Calculated properties

1. NiAs-type NiBi: DFT (r2SCAN) lattice constant a 4.123 Å, lattice constant c 5.231 Å, density 11.55 g/cm³, mean distance to the nearest neighbour 2.666 Å, mean distance from Bi to its 6 nearest neighbours 2.716 Å [expt.: a = 4.07, c = 5.36 Å (NiAs type, composition may deviate from nominal)]